Computed values

We ran r2SCAN+rVV10 on r2SCAN geometries on (100) cleavage with B occupying interstitial sites on the fracture plane in copper (space group Fm-3m) (3.92 B atoms/nm² (1 per 4 primitive surface cells), charge-neutral supercell, cleaved between atomic layers 1.79 Å apart) (remark: not checked against measurements) and found that its change in the relaxed work of separation per B atom (its segregation energy from the crystal to the new surface, negative if it embrittles) is -0.92 eV, its relative change in the relaxed work of separation (from the pure crystal's) is -14.2 % and its relaxed work of separation (both faces together) is 3.49 J/m².
We ran PBEsol on rescaled r2SCAN geometries on (111) cleavage with B occupying interstitial sites on the fracture plane in cobalt disilicide (space group Fm-3m) (fluorite-type structure, 2.05 B per nm² (1 per 4 primitive surface cells), charge-neutral cell, cleaved between atomic planes 1.53 Å apart, Si-terminated on both sides) (remark: not checked against measurements; may depend on the slab's thickness) and found that its change in the relaxed work of separation per B atom (its segregation energy from the crystal to the new surface, negative if it embrittles) is -1.23 eV, its relative change in the relaxed work of separation (from the pure crystal's) is -11.8 % and its relaxed work of separation (both faces together) is 3.02 J/m².